tetragonal BaNi2P2 (I4/mmm), 1.5 GPa by r2SCAN+SOC -> average volume per atom 18.0 Å³/atom
In3Al2P4Sb (Imm2) by HSE06 -> average volume per atom 25.1 Å³/atom
trigonal Cd2HgS2Te (P3m1) by PBEsol -> average volume per atom 27.9 Å³/atom
Ti3Ir2NiAl3 (P-62m) by PBEsol -> average volume per atom 14.5 Å³/atom
orthorhombic Ti3N4 (Pnma) by HSE06 -> average volume per atom 9.8 Å³/atom
orthorhombic Nb5Cr (Cmmm), biaxially strained by -3.6% in the (010) plane by HSE06 -> average volume per atom 16.6 Å³/atom
trigonal Ti6Ga2N (P-3m1) by vdW-DF2 -> average volume per atom 15.7 Å³/atom
Nb3Ge5As (C2) by HSE06 -> average volume per atom 16.0 Å³/atom